DFT results

Q: What does ωB97X-D3(BJ) give for the transition state of the gas-phase protolysis In(CH3)(NH2)2 + NH3 → In(NH2)3 + CH4 (singlet path)?
A: The unsigned imaginary frequency ν_i is 1609 cm-1 and the Hirshfeld charge of the first reactant fragment is 0.01 e.